Relaxed structures from a DFT study of In on Si's site in free-standing monolayer WSi2N4

They can include metastable forms and reference structures, such as a clean host or a free molecule. Learned potentials proposed many of the starting structures, and made any amorphous part.

A slab (InN144Si71W36, charge -2, net moment 1 μB), relaxed in HSE06:
252
Lattice="17.3367 0 0 -8.6683 15.014 0 0 0 23" pbc="T T F"
N 1.445 0.834 7.936
N 4.33 0.835 7.932
N 7.222 0.835 7.922
N 10.115 0.835 7.922
N 13.006 0.835 7.933
N 15.891 0.834 7.937
N 0 3.337 7.937
N 2.886 3.335 7.938
N 5.776 3.336 7.923
N 8.668 3.337 7.917
N 11.561 3.336 7.924
N 14.45 3.334 7.938
N -1.444 5.835 7.932
N 1.443 5.835 7.932
N 4.332 5.837 7.923
N 7.223 5.838 7.914
N 10.114 5.838 7.914
N 13.004 5.836 7.924
N -2.889 8.339 7.922
N 0 8.338 7.927
N 2.889 8.339 7.922
N 5.779 8.341 7.917
N 8.668 8.342 7.914
N 11.558 8.341 7.916
N -4.336 10.845 7.922
N -1.445 10.843 7.924
N 1.445 10.843 7.924
N 4.335 10.845 7.922
N 7.225 10.846 7.923
N 10.112 10.846 7.923
N -5.781 13.349 7.932
N -2.892 13.347 7.927
N 0 13.347 7.924
N 2.892 13.348 7.927
N 5.781 13.349 7.933
N 8.668 13.35 7.938
Si 0 1.668 8.445
Si 5.776 1.668 8.435
Si 8.668 1.668 8.427
Si 11.561 1.668 8.436
Si 4.331 4.169 8.439
Si 7.222 4.17 8.426
Si 10.114 4.17 8.426
Si 13.005 4.169 8.44
Si -2.888 6.67 8.436
Si 0 6.67 8.442
Si 2.888 6.67 8.435
Si 5.778 6.672 8.426
Si 8.668 6.673 8.422
Si 11.559 6.672 8.425
Si -4.334 9.175 8.427
Si -1.445 9.174 8.433
Si 1.444 9.174 8.433
Si 4.334 9.175 8.427
Si 7.224 9.177 8.425
Si 10.112 9.177 8.425
Si -5.78 11.68 8.435
Si -2.891 11.678 8.433
Si 0 11.678 8.432
Si 2.891 11.679 8.433
Si 5.78 11.68 8.435
Si 8.668 11.681 8.439
Si -4.337 14.182 8.442
Si -1.446 14.181 8.433
Si 1.446 14.181 8.433
Si 4.337 14.182 8.443
Si 2.887 1.668 8.453
Si 14.45 1.668 8.453
Si -1.443 4.168 8.453
Si 1.443 4.168 8.453
Si -7.225 14.183 8.452
Si 7.224 14.183 8.453
N 8.67 6.674 10.148
N 0.001 1.669 10.166
N 2.886 1.667 10.178
N 5.775 1.667 10.161
N 8.67 1.669 10.153
N 11.56 1.67 10.161
N 14.45 1.665 10.179
N -1.444 4.17 10.178
N 1.442 4.168 10.179
N 4.332 4.17 10.165
N 7.221 4.173 10.152
N 10.114 4.17 10.152
N 13.008 4.169 10.166
N -2.888 6.668 10.161
N 0.001 6.67 10.168
N 2.886 6.67 10.161
N 5.779 6.669 10.151
N 11.556 6.672 10.151
N -4.332 9.176 10.152
N -1.446 9.175 10.159
N 1.444 9.172 10.159
N 4.335 9.176 10.153
N 7.224 9.177 10.151
N 10.111 9.174 10.151
N -5.783 11.681 10.161
N -2.89 11.677 10.159
N 0.002 11.679 10.159
N 2.888 11.68 10.159
N 5.781 11.679 10.161
N 8.67 11.683 10.165
N -7.223 14.181 10.178
N -4.336 14.183 10.168
N -1.448 14.181 10.159
N 1.446 14.178 10.159
N 4.339 14.183 10.169
N 7.221 14.184 10.179
W 0 0.008 11.423
W 2.889 0 11.422
W 5.779 0.001 11.404
W 8.668 0.001 11.398
W 11.557 0.001 11.404
W 14.448 0.001 11.423
W -1.437 2.498 11.423
W 1.437 2.498 11.423
W 4.333 2.503 11.412
W 7.224 2.505 11.393
W 10.112 2.505 11.393
W 13.004 2.502 11.413
W -2.888 5.003 11.413
W -0.001 5.004 11.423
W 2.889 5.003 11.412
W 5.778 5.004 11.397
W 8.668 5.006 11.391
W 11.558 5.005 11.397
W -1.445 7.507 11.404
W 1.445 7.507 11.404
W 4.336 7.507 11.393
W 7.225 7.507 11.39
W 10.112 7.506 11.391
W 13 7.507 11.392
W -2.89 10.009 11.397
W 0 10.009 11.4
W 2.89 10.009 11.397
W 5.78 10.008 11.393
W 8.668 10.01 11.396
W 11.556 10.007 11.392
W -7.225 12.514 11.412
W -4.335 12.511 11.403
W -1.445 12.512 11.4
W 1.445 12.512 11.401
W 4.335 12.511 11.404
W 7.224 12.513 11.412
N 0.001 1.669 12.609
N 5.792 1.671 12.638
N 8.67 1.674 12.633
N 11.542 1.674 12.638
N 4.341 4.175 12.646
N 7.225 4.174 12.633
N 10.11 4.172 12.633
N 12.999 4.174 12.647
N -2.9 6.681 12.637
N 2.898 6.683 12.638
N 5.783 6.672 12.633
N 8.67 6.674 12.631
N 11.552 6.675 12.633
N -4.337 9.174 12.632
N -1.448 9.178 12.641
N 1.447 9.176 12.641
N 4.339 9.174 12.633
N 7.223 9.172 12.633
N 10.112 9.17 12.633
N -5.778 11.664 12.637
N -2.889 11.673 12.641
N 0.001 11.679 12.641
N 2.887 11.676 12.641
N 5.776 11.662 12.638
N 8.67 11.672 12.646
N -1.444 14.181 12.641
N 1.442 14.179 12.641
N 2.89 1.666 12.673
N 14.445 1.663 12.675
N -1.444 4.175 12.674
N 1.442 4.173 12.674
N 0.002 6.682 12.651
N -7.22 14.178 12.674
N -4.325 14.177 12.651
N 4.328 14.176 12.652
N 7.218 14.181 12.674
Si 2.947 1.64 14.416
Si 14.389 1.639 14.417
Si 5.811 1.67 14.365
Si 8.668 1.671 14.361
Si 11.525 1.67 14.366
Si -1.45 4.234 14.417
Si 1.449 4.235 14.416
Si 4.332 4.17 14.377
Si 7.225 4.174 14.362
Si 10.111 4.174 14.362
Si 13.004 4.169 14.377
Si -2.907 6.7 14.365
Si 0 6.695 14.385
Si 2.907 6.7 14.365
Si 5.783 6.673 14.361
Si 8.668 6.673 14.359
Si 11.554 6.673 14.362
Si -4.337 9.174 14.361
Si -1.446 9.182 14.37
Si 1.446 9.182 14.37
Si 4.336 9.174 14.361
Si 7.226 9.172 14.361
Si 10.111 9.172 14.361
Si -5.764 11.649 14.365
Si 5.764 11.649 14.365
Si -2.885 11.673 14.37
Si 0 11.678 14.37
Si 2.884 11.673 14.371
Si 8.668 11.68 14.376
Si -7.17 14.144 14.416
Si 7.169 14.145 14.417
Si -4.315 14.169 14.385
Si -1.438 14.178 14.37
Si 1.438 14.178 14.371
Si 4.315 14.169 14.385
In 0 1.669 14.737
N 4.415 0.823 14.881
N 7.244 0.832 14.874
N 10.092 0.832 14.874
N 12.922 0.823 14.882
N 2.896 3.34 14.892
N 5.789 3.34 14.872
N 8.668 3.34 14.867
N 11.547 3.34 14.872
N 14.44 3.339 14.893
N 4.343 5.846 14.872
N 7.227 5.841 14.868
N 10.109 5.841 14.868
N 12.994 5.846 14.872
N -1.476 5.913 14.881
N 1.476 5.914 14.881
N 5.782 8.34 14.867
N 8.668 8.337 14.868
N 11.555 8.34 14.867
N -2.898 8.36 14.874
N 0 8.364 14.881
N 2.898 8.36 14.874
N -4.322 10.827 14.874
N -1.442 10.845 14.877
N 1.441 10.845 14.877
N 4.322 10.827 14.874
N 7.222 10.833 14.871
N 10.115 10.833 14.871
N -5.729 13.281 14.881
N -2.87 13.334 14.881
N 0 13.342 14.878
N 2.87 13.335 14.881
N 5.729 13.282 14.881
N 8.668 13.34 14.892
N 1.729 0.67 15.084
N 15.607 0.67 15.086
N 0 3.666 15.085

A slab (InN144Si71W36, net moment 1 μB), relaxed in rev-vdW-DF2:
252
Lattice="17.4433 0 0 -8.7216 15.1063 0 0 0 23" pbc="T T F"
N 1.454 0.839 7.926
N 4.356 0.84 7.921
N 7.266 0.84 7.909
N 10.177 0.84 7.909
N 13.087 0.84 7.921
N 15.99 0.839 7.927
N 0 3.357 7.927
N 2.903 3.355 7.927
N 5.811 3.357 7.911
N 8.722 3.357 7.904
N 11.632 3.357 7.911
N 14.54 3.355 7.927
N -1.452 5.87 7.921
N 1.452 5.87 7.921
N 4.359 5.872 7.911
N 7.267 5.874 7.901
N 10.176 5.874 7.901
N 13.084 5.872 7.911
N -2.906 8.39 7.909
N 0 8.389 7.913
N 2.906 8.39 7.909
N 5.814 8.392 7.903
N 8.722 8.393 7.9
N 11.629 8.392 7.903
N -4.362 10.912 7.909
N -1.454 10.91 7.91
N 1.454 10.91 7.91
N 4.362 10.912 7.909
N 7.269 10.913 7.911
N 10.174 10.913 7.911
N -5.818 13.431 7.921
N -2.91 13.43 7.913
N 0 13.428 7.91
N 2.91 13.43 7.913
N 5.817 13.431 7.921
N 8.722 13.432 7.927
Si 0 1.679 8.422
Si 2.904 1.678 8.429
Si 5.812 1.679 8.41
Si 8.722 1.678 8.401
Si 11.631 1.679 8.41
Si 14.539 1.678 8.429
Si -1.452 4.194 8.429
Si 1.452 4.194 8.429
Si 4.358 4.195 8.414
Si 7.267 4.196 8.4
Si 10.176 4.196 8.4
Si 13.085 4.194 8.414
Si -2.906 6.712 8.41
Si 0 6.711 8.417
Si 2.906 6.712 8.41
Si 5.814 6.713 8.4
Si 8.722 6.714 8.396
Si 11.63 6.713 8.4
Si -4.361 9.232 8.401
Si -1.453 9.23 8.407
Si 1.453 9.23 8.407
Si 4.361 9.232 8.401
Si 7.268 9.233 8.4
Si 10.175 9.233 8.4
Si 0 11.749 8.406
Si -5.816 11.752 8.41
Si -2.908 11.75 8.407
Si 2.908 11.75 8.407
Si 5.816 11.752 8.41
Si 8.722 11.753 8.414
Si -7.269 14.27 8.429
Si -4.363 14.269 8.417
Si -1.455 14.268 8.407
Si 1.455 14.268 8.407
Si 4.363 14.269 8.417
Si 7.269 14.27 8.429
N 8.722 1.678 10.144
N 7.267 4.197 10.143
N 10.176 4.197 10.143
N 5.815 6.712 10.143
N 8.722 6.714 10.14
N 11.628 6.712 10.143
N -4.36 9.232 10.144
N 4.36 9.232 10.144
N 7.27 9.232 10.143
N 10.174 9.232 10.143
N 0 1.679 10.162
N 2.905 1.677 10.173
N 5.812 1.678 10.153
N 11.631 1.678 10.153
N 14.538 1.677 10.173
N -1.451 4.195 10.173
N 1.451 4.195 10.173
N 4.357 4.194 10.158
N 13.086 4.194 10.158
N -2.906 6.712 10.153
N 0 6.712 10.161
N 2.906 6.712 10.153
N -1.453 9.232 10.15
N 1.453 9.232 10.15
N 0 11.749 10.15
N -5.816 11.752 10.153
N -2.907 11.75 10.15
N 2.907 11.75 10.15
N 5.815 11.752 10.153
N 8.722 11.754 10.158
N -7.267 14.27 10.173
N -4.362 14.268 10.16
N -1.454 14.267 10.15
N 1.454 14.267 10.151
N 4.362 14.268 10.161
N 7.267 14.27 10.173
W 0 0.009 11.428
W 2.91 -0.001 11.423
W 5.816 0 11.405
W 8.722 0 11.399
W 11.627 0 11.405
W 14.534 -0.001 11.424
W -1.446 2.513 11.428
W 1.446 2.513 11.428
W 4.361 2.517 11.413
W 7.27 2.52 11.393
W 10.173 2.52 11.393
W 13.082 2.516 11.413
W -2.906 5.036 11.413
W 0 5.038 11.423
W 2.906 5.036 11.413
W 5.814 5.035 11.397
W 8.722 5.037 11.392
W 11.629 5.035 11.398
W -1.455 7.555 11.405
W 1.454 7.555 11.405
W 4.364 7.554 11.393
W 7.269 7.553 11.392
W 10.174 7.553 11.392
W 13.08 7.554 11.393
W -2.907 10.071 11.398
W 0 10.072 11.402
W 2.907 10.071 11.399
W 5.815 10.068 11.393
W 8.722 10.071 11.397
W 11.628 10.068 11.393
W -7.267 12.589 11.413
W -4.36 12.587 11.405
W -1.453 12.588 11.402
W 1.453 12.588 11.402
W 4.36 12.587 11.405
W 7.267 12.589 11.413
N 0 1.679 12.625
N 5.829 1.683 12.647
N 8.722 1.682 12.643
N 11.614 1.683 12.647
N 7.271 4.199 12.643
N 10.172 4.199 12.644
N -2.918 6.725 12.647
N 2.918 6.725 12.647
N 5.818 6.715 12.643
N 8.722 6.714 12.642
N 11.625 6.715 12.643
N -4.364 9.23 12.643
N 4.364 9.23 12.643
N 7.269 9.228 12.643
N 10.174 9.228 12.643
N -5.811 11.734 12.647
N 5.811 11.734 12.647
N 2.912 1.674 12.681
N 14.531 1.674 12.681
N -1.452 4.203 12.681
N 1.452 4.203 12.681
N 4.366 4.199 12.656
N 13.077 4.199 12.656
N 0 6.725 12.661
N -1.455 9.235 12.652
N 1.455 9.235 12.652
N -2.905 11.746 12.652
N 0 11.749 12.652
N 2.905 11.746 12.652
N 8.722 11.744 12.656
N -7.262 14.265 12.681
N -4.351 14.262 12.661
N -1.45 14.267 12.652
N 1.45 14.267 12.652
N 4.351 14.262 12.661
N 7.261 14.265 12.681
Si 2.967 1.652 14.44
Si 5.848 1.68 14.392
Si 8.722 1.681 14.389
Si 11.595 1.68 14.392
Si 14.477 1.652 14.441
Si 4.36 4.196 14.404
Si 7.27 4.2 14.389
Si 10.173 4.2 14.389
Si 13.083 4.196 14.404
Si -1.461 4.261 14.44
Si 1.46 4.261 14.44
Si -2.926 6.742 14.392
Si 0 6.736 14.412
Si 2.925 6.742 14.392
Si 5.819 6.714 14.389
Si 8.722 6.714 14.387
Si 11.624 6.714 14.389
Si -4.363 9.23 14.388
Si -1.455 9.239 14.399
Si 1.455 9.239 14.399
Si 4.363 9.23 14.388
Si 7.27 9.228 14.389
Si 10.173 9.228 14.389
Si -5.799 11.72 14.392
Si -2.902 11.745 14.399
Si 0 11.75 14.399
Si 2.902 11.745 14.399
Si 5.799 11.72 14.392
Si 8.722 11.75 14.404
Si -7.216 14.229 14.44
Si 7.216 14.229 14.44
Si -4.342 14.256 14.412
Si -1.447 14.265 14.399
Si 1.447 14.265 14.399
Si 4.342 14.256 14.413
In 0 1.679 14.809
N 4.441 0.829 14.894
N 7.288 0.837 14.89
N 10.155 0.837 14.89
N 13.002 0.829 14.895
N 2.913 3.36 14.905
N 5.825 3.361 14.887
N 8.722 3.36 14.883
N 11.619 3.36 14.887
N 14.53 3.36 14.906
N -1.485 5.949 14.894
N 1.485 5.949 14.894
N 4.369 5.882 14.887
N 7.271 5.877 14.884
N 10.172 5.877 14.884
N 13.074 5.882 14.887
N -2.916 8.411 14.889
N 0 8.415 14.897
N 2.916 8.411 14.89
N 5.817 8.391 14.882
N 8.722 8.388 14.884
N 11.626 8.391 14.882
N -4.349 10.894 14.889
N -1.451 10.912 14.894
N 1.45 10.912 14.894
N 4.349 10.894 14.89
N 7.266 10.899 14.886
N 10.177 10.899 14.886
N -5.766 13.364 14.894
N -2.888 13.417 14.897
N 0 13.424 14.894
N 2.888 13.417 14.897
N 5.766 13.364 14.894
N 8.722 13.421 14.905
N 1.743 0.672 15.099
N 15.7 0.672 15.1
N 0 3.692 15.099

A slab (InN144Si71W36, charge -1), relaxed in rev-vdW-DF2:
252
Lattice="17.4433 0 0 -8.7216 15.1063 0 0 0 23" pbc="T T F"
N 1.454 0.839 7.915
N 4.357 0.84 7.91
N 7.266 0.839 7.9
N 10.177 0.839 7.9
N 13.086 0.84 7.91
N 15.989 0.839 7.915
N 0 3.357 7.915
N 2.904 3.355 7.916
N 5.811 3.356 7.901
N 8.722 3.357 7.894
N 11.632 3.356 7.901
N 14.54 3.355 7.916
N -1.452 5.871 7.91
N 1.452 5.871 7.91
N 4.359 5.872 7.901
N 7.267 5.874 7.891
N 10.176 5.874 7.891
N 13.084 5.872 7.901
N -2.906 8.391 7.899
N 0 8.389 7.904
N 2.906 8.391 7.899
N 5.814 8.393 7.894
N 8.722 8.393 7.891
N 11.629 8.392 7.894
N -4.362 10.912 7.899
N -1.454 10.91 7.901
N 1.454 10.91 7.901
N 4.362 10.912 7.9
N 7.269 10.913 7.901
N 10.174 10.913 7.901
N -5.817 13.431 7.91
N -2.91 13.429 7.904
N 0 13.428 7.901
N 2.91 13.429 7.904
N 5.817 13.431 7.91
N 8.722 13.432 7.916
Si 0 1.679 8.42
Si 2.904 1.678 8.426
Si 5.811 1.678 8.408
Si 8.722 1.678 8.4
Si 11.632 1.678 8.408
Si 14.539 1.678 8.426
Si -1.452 4.194 8.426
Si 1.452 4.194 8.426
Si 4.358 4.194 8.412
Si 7.267 4.196 8.398
Si 10.177 4.196 8.398
Si 13.086 4.194 8.412
Si -2.905 6.711 8.408
Si 0 6.711 8.415
Si 2.905 6.711 8.408
Si 5.813 6.713 8.398
Si 8.722 6.714 8.394
Si 11.63 6.713 8.398
Si -4.361 9.232 8.399
Si -1.453 9.23 8.405
Si 1.453 9.23 8.405
Si 4.36 9.232 8.399
Si 7.268 9.233 8.398
Si 10.175 9.233 8.398
Si 0 11.749 8.405
Si -5.816 11.752 8.408
Si -2.908 11.75 8.405
Si 2.908 11.75 8.405
Si 5.816 11.752 8.408
Si 8.722 11.753 8.412
Si -7.269 14.27 8.426
Si -4.364 14.269 8.415
Si -1.455 14.268 8.405
Si 1.455 14.268 8.405
Si 4.364 14.269 8.415
Si 7.269 14.27 8.426
N 5.811 1.679 10.147
N 8.722 1.678 10.139
N 11.632 1.679 10.147
N 7.267 4.197 10.138
N 10.176 4.197 10.138
N -2.906 6.711 10.147
N 2.906 6.711 10.147
N 5.815 6.712 10.137
N 8.722 6.714 10.134
N 11.628 6.712 10.138
N -4.36 9.232 10.139
N -1.453 9.231 10.145
N 1.453 9.231 10.145
N 4.36 9.232 10.139
N 7.27 9.232 10.137
N 10.174 9.232 10.137
N 0 11.749 10.145
N -5.816 11.752 10.147
N -2.907 11.75 10.145
N 2.907 11.75 10.145
N 5.816 11.752 10.147
N -1.454 14.267 10.145
N 1.454 14.267 10.145
N 0 1.679 10.154
N 2.905 1.677 10.165
N 14.538 1.676 10.165
N -1.451 4.195 10.165
N 1.451 4.195 10.165
N 4.357 4.194 10.151
N 13.086 4.194 10.152
N 0 6.711 10.155
N 8.722 11.754 10.151
N -7.267 14.27 10.165
N -4.363 14.268 10.155
N 4.363 14.268 10.155
N 7.267 14.27 10.165
W 0 0.008 11.422
W 2.907 0 11.421
W 5.815 0.001 11.402
W 8.722 0.001 11.396
W 11.628 0.001 11.402
W 14.536 0 11.421
W -1.447 2.514 11.422
W 1.447 2.514 11.422
W 4.36 2.517 11.41
W 7.269 2.52 11.391
W 10.174 2.52 11.391
W 13.084 2.517 11.41
W -2.906 5.035 11.41
W 0 5.036 11.421
W 2.906 5.035 11.41
W 5.814 5.035 11.395
W 8.722 5.037 11.389
W 11.629 5.035 11.395
W -1.455 7.554 11.402
W 1.455 7.554 11.402
W 4.363 7.553 11.39
W 7.269 7.553 11.389
W 10.174 7.553 11.389
W 13.08 7.553 11.39
W -2.908 10.071 11.396
W 0 10.071 11.399
W 2.908 10.071 11.396
W 5.816 10.069 11.39
W 8.722 10.071 11.394
W 11.628 10.069 11.39
W -7.268 12.59 11.41
W -4.361 12.588 11.402
W -1.454 12.589 11.399
W 1.454 12.589 11.399
W 4.361 12.588 11.402
W 7.268 12.59 11.41
N 0 1.679 12.623
N 5.829 1.683 12.648
N 8.722 1.683 12.643
N 11.615 1.683 12.648
N 7.271 4.199 12.643
N 10.172 4.199 12.643
N -2.918 6.724 12.648
N 2.918 6.724 12.648
N 5.818 6.715 12.643
N 8.722 6.714 12.642
N 11.625 6.715 12.643
N -4.364 9.23 12.643
N 4.364 9.23 12.643
N 7.269 9.228 12.643
N 10.174 9.228 12.643
N -5.811 11.735 12.648
N 5.811 11.735 12.648
N 2.91 1.675 12.683
N 14.533 1.675 12.683
N -1.452 4.2 12.683
N 1.452 4.2 12.683
N 4.366 4.199 12.656
N 13.077 4.199 12.656
N 0 6.723 12.661
N -1.455 9.234 12.652
N 1.455 9.234 12.652
N -2.906 11.747 12.652
N 0 11.749 12.652
N 2.906 11.747 12.652
N 8.722 11.743 12.656
N -7.263 14.267 12.683
N -4.353 14.262 12.661
N -1.45 14.267 12.652
N 1.451 14.267 12.652
N 4.353 14.262 12.662
N 7.263 14.267 12.683
Si 2.965 1.651 14.439
Si 5.847 1.68 14.389
Si 8.722 1.681 14.385
Si 11.596 1.68 14.389
Si 14.478 1.651 14.439
Si 4.359 4.195 14.4
Si 7.27 4.2 14.385
Si 10.174 4.2 14.385
Si 13.084 4.195 14.4
Si -1.459 4.26 14.439
Si 1.459 4.26 14.439
Si -2.925 6.742 14.389
Si 0 6.736 14.409
Si 2.925 6.742 14.388
Si 5.818 6.714 14.385
Si 8.722 6.714 14.383
Si 11.625 6.714 14.385
Si -4.363 9.231 14.385
Si -1.455 9.238 14.395
Si 1.455 9.238 14.395
Si 4.363 9.23 14.385
Si 7.27 9.228 14.385
Si 10.173 9.228 14.385
Si -5.799 11.72 14.388
Si -2.902 11.745 14.395
Si 0 11.749 14.395
Si 2.902 11.745 14.395
Si 5.799 11.72 14.389
Si 8.722 11.751 14.4
Si -7.216 14.231 14.439
Si 7.216 14.231 14.439
Si -4.342 14.256 14.409
Si -1.447 14.265 14.395
Si 1.447 14.265 14.395
Si 4.342 14.256 14.409
In 0 1.679 14.779
N 4.441 0.829 14.899
N 7.289 0.837 14.893
N 10.155 0.837 14.894
N 13.002 0.829 14.899
N 2.913 3.361 14.911
N 5.825 3.36 14.891
N 8.722 3.36 14.886
N 11.618 3.36 14.891
N 14.53 3.36 14.911
N -1.485 5.95 14.899
N 1.485 5.949 14.899
N 4.369 5.882 14.89
N 7.271 5.877 14.887
N 10.172 5.877 14.887
N 13.074 5.882 14.891
N -2.916 8.412 14.893
N 0 8.415 14.9
N 2.916 8.411 14.893
N 5.817 8.391 14.886
N 8.722 8.388 14.887
N 11.626 8.391 14.886
N -4.349 10.893 14.893
N -1.45 10.912 14.897
N 1.45 10.912 14.897
N 4.349 10.893 14.893
N 7.266 10.899 14.89
N 10.177 10.899 14.89
N -5.765 13.363 14.899
N -2.888 13.417 14.901
N 0 13.424 14.897
N 2.888 13.417 14.901
N 5.765 13.363 14.899
N 8.722 13.421 14.911
N 1.744 0.672 15.108
N 15.7 0.672 15.109
N 0 3.692 15.109

A slab (InN144Si71W36, charge -2, net moment 1 μB), relaxed in rev-vdW-DF2:
252
Lattice="17.4433 0 0 -8.7216 15.1063 0 0 0 23" pbc="T T F"
N 1.458 0.837 7.324
N 4.36 0.839 7.336
N 7.267 0.839 7.331
N 10.176 0.839 7.331
N 13.084 0.839 7.336
N 15.986 0.837 7.324
N 0 3.362 7.324
N 2.905 3.356 7.339
N 5.812 3.357 7.333
N 8.722 3.357 7.329
N 11.631 3.357 7.334
N 14.538 3.356 7.34
N -1.453 5.874 7.336
N 1.453 5.874 7.336
N 4.359 5.873 7.333
N 7.268 5.874 7.327
N 10.176 5.874 7.327
N 13.084 5.873 7.334
N -2.907 8.392 7.331
N 0 8.391 7.333
N 2.907 8.391 7.331
N 5.814 8.392 7.329
N 8.722 8.393 7.327
N 11.629 8.392 7.329
N -4.361 10.911 7.331
N -1.454 10.91 7.332
N 1.454 10.91 7.332
N 4.361 10.911 7.331
N 7.269 10.912 7.333
N 10.175 10.912 7.333
N -5.815 13.429 7.336
N -2.908 13.428 7.333
N 0 13.428 7.332
N 2.908 13.428 7.333
N 5.815 13.429 7.336
N 8.722 13.43 7.339
Si 0 1.679 7.829
Si 5.811 1.677 7.846
Si 8.722 1.678 7.84
Si 11.632 1.677 7.846
Si 4.356 4.194 7.85
Si 7.266 4.195 7.84
Si 10.177 4.195 7.84
Si -2.904 6.711 7.846
Si 0 6.711 7.85
Si 2.905 6.711 7.846
Si 5.813 6.713 7.84
Si 8.722 6.714 7.837
Si 11.631 6.713 7.84
Si -4.36 9.232 7.84
Si -1.453 9.23 7.844
Si 1.453 9.23 7.844
Si 4.36 9.232 7.84
Si 7.268 9.234 7.84
Si 10.175 9.234 7.84
Si 0 11.749 7.843
Si -5.815 11.753 7.846
Si -2.908 11.75 7.844
Si 2.908 11.75 7.844
Si 5.815 11.753 7.846
Si -4.364 14.269 7.85
Si -1.455 14.267 7.844
Si 1.455 14.267 7.844
Si 4.364 14.269 7.85
Si 2.903 1.677 7.858
Si 14.54 1.677 7.858
Si -1.451 4.193 7.858
Si 1.45 4.193 7.858
Si 13.087 4.194 7.85
Si 8.722 11.755 7.85
Si -7.269 14.271 7.858
Si 7.269 14.271 7.858
N 0 1.679 9.553
N 2.905 1.675 9.591
N 5.812 1.677 9.582
N 8.722 1.677 9.577
N 11.631 1.678 9.582
N 14.538 1.675 9.591
N -1.45 4.196 9.591
N 1.45 4.196 9.591
N 4.357 4.194 9.586
N 7.267 4.197 9.577
N 10.177 4.197 9.577
N 13.086 4.194 9.587
N -2.905 6.713 9.582
N 0 6.714 9.586
N 2.905 6.712 9.582
N 5.814 6.713 9.577
N 8.722 6.714 9.574
N 11.629 6.713 9.577
N -4.36 9.232 9.577
N -1.453 9.232 9.581
N 1.453 9.232 9.581
N 4.36 9.232 9.577
N 7.269 9.232 9.576
N 10.174 9.232 9.576
N -2.906 11.75 9.581
N 0 11.749 9.581
N 2.906 11.75 9.581
N -5.815 11.752 9.582
N 5.815 11.752 9.582
N 8.722 11.754 9.586
N -7.266 14.271 9.591
N -4.361 14.267 9.586
N -1.454 14.266 9.581
N 1.454 14.266 9.581
N 4.361 14.267 9.586
N 7.266 14.271 9.591
W 0 0.029 10.847
W 2.905 0.001 10.847
W 5.814 0 10.837
W 8.722 0 10.833
W 11.63 0 10.837
W 14.538 0.001 10.847
W -1.429 2.503 10.848
W 1.429 2.503 10.847
W 4.356 2.515 10.844
W 7.268 2.518 10.829
W 10.176 2.518 10.83
W 13.087 2.515 10.844
W -2.902 5.033 10.844
W 0 5.033 10.847
W 2.902 5.033 10.844
W 5.811 5.034 10.833
W 8.722 5.035 10.829
W 11.632 5.034 10.833
W -4.361 7.553 10.83
W -1.453 7.553 10.837
W 1.453 7.553 10.837
W 4.361 7.553 10.829
W 7.268 7.553 10.829
W 10.175 7.553 10.829
W -5.815 10.071 10.829
W -2.907 10.071 10.833
W 0 10.071 10.835
W 2.907 10.071 10.833
W 5.815 10.071 10.829
W 8.722 10.074 10.833
W -7.268 12.595 10.843
W -4.361 12.589 10.837
W -1.453 12.589 10.835
W 1.454 12.589 10.835
W 4.361 12.589 10.837
W 7.268 12.595 10.843
N 0 1.679 12.024
N 2.898 1.674 12.105
N 5.823 1.681 12.084
N 8.722 1.681 12.082
N 11.62 1.681 12.084
N 14.545 1.674 12.105
N -1.445 4.191 12.105
N 1.445 4.191 12.105
N 4.361 4.196 12.091
N 7.269 4.197 12.082
N 10.174 4.197 12.082
N 13.082 4.196 12.091
N -2.914 6.721 12.084
N 0 6.719 12.093
N 2.914 6.72 12.084
N 5.816 6.715 12.082
N 8.722 6.714 12.081
N 11.627 6.715 12.082
N -4.363 9.231 12.082
N -1.454 9.234 12.088
N 1.454 9.233 12.088
N 4.363 9.231 12.082
N 7.268 9.23 12.082
N 10.175 9.23 12.082
N -5.812 11.74 12.084
N -2.906 11.748 12.088
N 0 11.749 12.089
N 2.906 11.748 12.088
N 5.812 11.74 12.084
N 8.722 11.749 12.09
N -7.268 14.277 12.105
N -4.356 14.264 12.093
N -1.452 14.267 12.088
N 1.452 14.267 12.088
N 4.356 14.264 12.093
N 7.268 14.277 12.105
Si 5.818 1.677 13.827
Si 8.722 1.678 13.824
Si 11.625 1.677 13.827
Si 4.345 4.187 13.837
Si 7.265 4.195 13.824
Si 10.179 4.195 13.824
Si 13.098 4.187 13.837
Si -2.908 6.718 13.827
Si 0 6.704 13.844
Si 2.908 6.718 13.827
Si 5.812 6.711 13.824
Si 8.722 6.714 13.822
Si 11.631 6.711 13.824
Si -4.361 9.232 13.824
Si -1.453 9.23 13.832
Si 1.453 9.23 13.832
Si 4.361 9.232 13.824
Si 7.269 9.235 13.824
Si 10.174 9.235 13.824
Si -5.811 11.747 13.827
Si 0 11.75 13.831
Si 5.811 11.747 13.827
Si -2.909 11.751 13.832
Si 2.908 11.751 13.832
Si 8.722 11.768 13.836
Si -4.369 14.272 13.844
Si -1.455 14.268 13.832
Si 1.455 14.268 13.832
Si 4.369 14.272 13.844
Si 2.875 1.656 13.866
Si 14.567 1.656 13.867
Si -1.419 4.179 13.867
Si 1.419 4.18 13.867
Si -7.265 14.306 13.866
Si 7.264 14.306 13.866
N 4.395 0.842 14.327
N 7.277 0.84 14.331
N 10.166 0.84 14.331
N 13.047 0.842 14.327
N 2.907 3.357 14.346
N 5.818 3.36 14.329
N 8.722 3.359 14.327
N 11.625 3.36 14.329
N 14.536 3.356 14.346
N -1.474 5.903 14.327
N 1.474 5.903 14.327
N 4.365 5.876 14.329
N 7.27 5.876 14.328
N 10.174 5.875 14.328
N 13.078 5.876 14.329
N -2.913 8.4 14.331
N 0 8.398 14.336
N 2.913 8.4 14.331
N 5.816 8.391 14.327
N 8.722 8.39 14.328
N 11.627 8.391 14.327
N -4.357 10.902 14.331
N -1.453 10.911 14.335
N 1.453 10.911 14.335
N 4.357 10.902 14.331
N 7.269 10.906 14.329
N 10.175 10.906 14.329
N -5.8 13.396 14.327
N -2.902 13.425 14.336
N 0 13.427 14.335
N 2.902 13.425 14.336
N 5.799 13.396 14.327
N 8.722 13.428 14.345
N 1.602 0.754 14.493
N 15.84 0.753 14.494
N 0 3.528 14.494
In -0.001 1.678 15.676
